Simulation summary

At the HSE06 on r2SCAN geometries level, F-43m GaP with [Te_P] = 1.5×10²¹ cm⁻³ (6.25% of P sites) (non-SOC calculation, ordered array of neutral impurities, host at its undoped r2SCAN lattice constants) (remark: this method missed its lab check) shows a calculated change in the band gap on doping (between the host-like band edges) of -0.171 eV.

At the TASK on r2SCAN geometries level, ZnO:Ti (P6₃mc) with [Ti] = 5.9×10²⁰ cm⁻³ (1.39% of Zn sites) (non-SOC calculation, ordered array of neutral impurities, host at its undoped r2SCAN lattice constants) (remark: the same calculation in HSE06 missed its lab check) shows a calculated change in the band gap on doping (between the host-like band edges) of -0.036 eV.

At the TASK on r2SCAN geometries level, F-43m BAs with [Si_B] = 1.1×10²¹ cm⁻³ (3.12% of B sites) (non-SOC calculation, ordered array of neutral impurities, host at its undoped r2SCAN lattice constants) (remark: the same calculation in HSE06 missed its lab check) shows a calculated change in the band gap on doping (between the host-like band edges) of -0.076 eV.

According to TASK on r2SCAN geometries, CdTe:Na (F-43m, N_Na = 2.3×10²⁰ cm⁻³, 1.56% of Cd sites) (non-SOC calculation, ordered array of charge-neutral dopants, undoped r2SCAN+rVV10 cell parameters) (remark: the same calculation in HSE06 missed its lab check) has a calculated change in the band gap on doping (between the host-like band edges) of 0.017 eV.

According to TASK on r2SCAN geometries, anatase TiO₂ (I41/amd) with F/(F+O) = 3.12% (1.8×10²¹ cm⁻³) (non-SOC calculation, ordered array of neutral impurities, host at its undoped r2SCAN lattice constants) (remark: the same calculation in HSE06 missed its lab check) has a calculated change in the band gap on doping (between the host-like band edges) of 0.165 eV.

According to HSE06 on r2SCAN geometries, F-43m BP with [O_P] = 1.3×10²¹ cm⁻³ (3.12% of P sites) (neutral dopant in a 3m configuration, repeated periodically, cell clamped at the dopant-free r2SCAN lattice, SO coupling ignored) (remark: not checked against measurements; other states lie between the host-like edges) has a calculated change in the band gap on doping (between the host-like band edges) of 0.190 eV and a calculated gap between the doped cell's filled and empty bands (at the sampled k-points) of 0.950 eV.

At the LAK on r2SCAN geometries level, P-4m2 Si₃Ge with 7.5×10²⁰ Zn atoms/cm³ occupying 6.25% of the Ge positions (ordered alloy, neutral dopants in a periodic supercell, undoped r2SCAN lattice parameters, without SOC) (remark: the same calculation in HSE06 missed its lab check) shows a calculated change in the band gap on doping (between the host-like band edges) of -0.175 eV.

At the r2SCAN level, F-43m GaAs with [Sc_Ga] = 1.4×10²¹ cm⁻³ (6.25% of Ga sites) (non-SOC calculation, ordered array of neutral impurities, host at its undoped r2SCAN lattice constants) (remark: the same calculation in HSE06 missed its lab check) shows a calculated change in the band gap on doping (between the host-like band edges) of 0.297 eV.

According to TASK on r2SCAN geometries, the P63mc phase of ZnO incorporating 2.6×10²¹ Ti atoms per cm³ in place of 6.25% of its Zn atoms (periodic array of neutral dopants, undoped r2SCAN lattice, site symmetry m, no SOC) (remark: the same calculation in HSE06 missed its lab check; another form is close in energy, and other methods may prefer it) has a calculated change in the band gap on doping (between the host-like band edges) of -0.042 eV.

At the LAK on r2SCAN geometries level, cubic SrTiO₃ (Pm-3m) with La/(La+Sr) = 6.25% (1.0×10²¹ cm⁻³) (non-SOC calculation, ordered array of neutral impurities, host at its undoped r2SCAN lattice constants) (remark: the same calculation in HSE06 missed its lab check; forms that distort the whole host were lower) shows a calculated change in the band gap on doping (between the host-like band edges) of 0.117 eV.

According to HSE06 on r2SCAN geometries, MgZnO2 (Pmc21) with Al on 12.5% of the Zn sites (2.6×10²¹ cm⁻³) (ordered alloy, periodic array of neutral dopants, at the undoped r2SCAN lattice, no spin-orbit coupling) (remark: this method missed its lab check) has a calculated change in the band gap on doping (between the host-like band edges) of -0.234 eV.

At the LAK on r2SCAN geometries level, F-43m BAs with [C_As] = 1.1×10²¹ cm⁻³ (3.12% of As sites) (non-SOC calculation, ordered array of neutral impurities, host at its undoped r2SCAN lattice constants) (remark: the same calculation in HSE06 missed its lab check) shows a calculated change in the band gap on doping (between the host-like band edges) of -0.011 eV.

According to r2SCAN, P-4m2 InAlP₂ with 3.4×10²⁰ Be atoms/cm³ occupying 3.12% of the Al positions (ordered alloy, neutral dopants in a periodic supercell, undoped r2SCAN lattice parameters, without SOC) (remark: the same calculation in HSE06 missed its lab check) has a calculated change in the band gap on doping (between the host-like band edges) of -0.014 eV.

At the LAK on r2SCAN geometries level, P-4m2 Si₃Ge with 1.9×10²⁰ Sb atoms/cm³ occupying 1.56% of the Ge positions (ordered alloy, neutral dopants in a periodic supercell, undoped r2SCAN lattice parameters, without SOC) (remark: the same calculation in HSE06 missed its lab check) shows a calculated change in the band gap on doping (between the host-like band edges) of -0.031 eV.

According to TASK on r2SCAN geometries, AlAs:S (F-43m, N_S = 3.4×10²⁰ cm⁻³, 1.56% of As sites) (non-SOC calculation, ordered array of neutral impurities, host at its undoped r2SCAN lattice constants) (remark: the same calculation in HSE06 missed its lab check) has a calculated change in the band gap on doping (between the host-like band edges) of -0.031 eV.

According to TASK on r2SCAN+rVV10 geometries, tungsten-doped 2H-MoS₂ (P63/mmc) at a doping level of 7.7×10²⁰ atoms/cm³ (4.17% Mo-site substitution) (bulk layered host at its undoped r2SCAN+rVV10 lattice constants, regularly spaced neutral dopants, without spin-orbit effects) (remark: the same calculation in HSE06 missed its lab check; other states lie between the host-like edges; the band edge that is followed isn't the host's outermost in this method) has a calculated change in the band gap on doping (between the host-like band edges) of 0.009 eV.

At the TASK on r2SCAN geometries level, GaSb:Mg (F-43m, N_Mg = 2.7×10²⁰ cm⁻³, 1.56% of Ga sites) (non-SOC calculation, ordered array of charge-neutral dopants, undoped r2SCAN+rVV10 cell parameters) (remark: the same calculation in HSE06 missed its lab check) shows a calculated change in the band gap on doping (between the host-like band edges) of -0.003 eV.

According to LAK on r2SCAN geometries, cubic SrTiO3 (Pm-3m) with Hf on 6.25% of the Ti sites (1.0×10²¹ cm⁻³) (periodic array of neutral dopants, at the undoped r2SCAN lattice, no spin-orbit coupling) (remark: the same calculation in HSE06 missed its lab check; forms that distort the whole host were lower) has a calculated change in the band gap on doping (between the host-like band edges) of 0.065 eV.

At the LAK on r2SCAN geometries level, F-43m ZnTe with [Al_Zn] = 1.1×10²¹ cm⁻³ (6.25% of Zn sites) (non-SOC calculation, ordered array of charge-neutral dopants, undoped r2SCAN+rVV10 cell parameters) (remark: the same calculation in HSE06 missed its lab check) shows a calculated change in the band gap on doping (between the host-like band edges) of -0.023 eV.

At the LAK on r2SCAN geometries level, the R3m phase of InGaZnO₄ with hydrogen impurities occupying 1% of the oxygen lattice sites (4.9×10²⁰ per cm³) (Ga and Zn in different layers, q = 0 dopant with periodic images, nearest neighbors 1 Ga and 3 Zn, r2SCAN lattice of the undoped host, no SOC) (remark: the same calculation in HSE06 missed its lab check) shows a calculated change in the band gap on doping (between the host-like band edges) of 0.085 eV.

At the TASK on r2SCAN geometries level, P-4m2 Si₃Ge with 7.5×10²⁰ Pb atoms/cm³ occupying 6.25% of the Ge positions (ordered alloy, neutral dopants in a periodic supercell, undoped r2SCAN lattice parameters, without SOC) (remark: the same calculation in HSE06 missed its lab check) shows a calculated change in the band gap on doping (between the host-like band edges) of -0.114 eV.

At the r2SCAN level, InP:Hg (F-43m, N_Hg = 3.1×10²⁰ cm⁻³, 1.56% of In sites) (non-SOC calculation, ordered array of charge-neutral dopants, undoped r2SCAN+rVV10 cell parameters) (remark: the same calculation in HSE06 missed its lab check) shows a calculated change in the band gap on doping (between the host-like band edges) of -0.062 eV.

At the TASK on r2SCAN geometries level, P-4m2 GaAlAs₂ with 6.8×10²⁰ Mg atoms/cm³ occupying 6.25% of the Al positions (ordered alloy, neutral dopants in a periodic supercell, undoped r2SCAN lattice parameters, without SOC) (remark: the same calculation in HSE06 missed its lab check) shows a calculated change in the band gap on doping (between the host-like band edges) of -0.027 eV.

At the r2SCAN level, F-43m ZnSe with [N_Se] = 1.4×10²¹ cm⁻³ (6.25% of Se sites) (non-SOC calculation, ordered array of neutral impurities, host at its undoped r2SCAN lattice constants) (remark: the same calculation in HSE06 missed its lab check) shows a calculated change in the band gap on doping (between the host-like band edges) of -0.248 eV.

According to TASK on r2SCAN geometries, GaSb (F-43m) with Te on 3.12% of the Sb sites (5.5×10²⁰ cm⁻³) (periodic array of neutral dopants, at the undoped r2SCAN+rVV10 lattice, no spin-orbit coupling) (remark: the same calculation in HSE06 missed its lab check) has a calculated change in the band gap on doping (between the host-like band edges) of 0.000 eV.

At the r2SCAN level, a 3C-SiC crystal (F-43m) with 3.0×10²¹ oxygen atoms per cubic centimeter incorporated on 6.25% of its silicon sites (neutral dopants in a periodic supercell, undoped r2SCAN lattice parameters, C2v site symmetry, without SOC) (remark: not checked against measurements; other states lie between the host-like edges) shows a calculated change in the band gap on doping (between the host-like band edges) of 0.410 eV.

According to LAK on r2SCAN geometries, F-43m InAs containing 2.8×10²⁰ cm⁻³ of Pb_In defects (1.56% of In sites) (periodic dopant array, charge state q = 0, cell fixed to the undoped r2SCAN+rVV10 lattice, no SOC) (remark: the same calculation in HSE06 missed its lab check; dopant states pin the Fermi level, so the carrier count is an estimate) has a calculated change in the band gap on doping (between the host-like band edges) of -0.124 eV.

According to r2SCAN, α-Ga2O3 (R-3c) with Mo on 3.12% of the Ga sites (1.3×10²¹ cm⁻³) (periodic array of neutral dopants, at the undoped r2SCAN lattice, no spin-orbit coupling) (remark: not checked against measurements; other states lie between the host-like edges) has a calculated change in the band gap on doping (between the host-like band edges) of 0.133 eV.

At the r2SCAN level, the R3m phase of InGaZnO₄ with scandium impurities occupying 6.25% of the zinc lattice sites (7.7×10²⁰ per cm³) (crystalline, separate Ga and Zn layers, periodic dopants (q = 0), undoped r2SCAN cell, w/o SOC) (remark: the same calculation in HSE06 missed its lab check) shows a calculated change in the band gap on doping (between the host-like band edges) of 0.078 eV.

According to r2SCAN, GaP (F-43m) with Be on 3.12% of the Ga sites (7.7×10²⁰ cm⁻³) (periodic array of neutral dopants, at the undoped r2SCAN lattice, no spin-orbit coupling) (remark: the same calculation in HSE06 missed its lab check) has a calculated change in the band gap on doping (between the host-like band edges) of 0.003 eV.

At the LAK on r2SCAN geometries level, InAlP2 (P-4m2) with Cd on 12.5% of the Al sites (1.4×10²¹ cm⁻³) (ordered alloy, periodic array of neutral dopants, at the undoped r2SCAN lattice, no spin-orbit coupling) (remark: the same calculation in HSE06 missed its lab check) shows a calculated change in the band gap on doping (between the host-like band edges) of -0.021 eV.

At the r2SCAN level, Hf-doped anatase TiO₂ (I41/amd) with 3.12% of the Ti sites substituted (9.1×10²⁰ cm⁻³) (non-SOC calculation, ordered array of neutral impurities, host at its undoped r2SCAN lattice constants) (remark: the same calculation in HSE06 missed its lab check) shows a calculated change in the band gap on doping (between the host-like band edges) of 0.032 eV.